[r²SCAN] GeSiP2 [R3m]: volume = 22.2 Å³/atom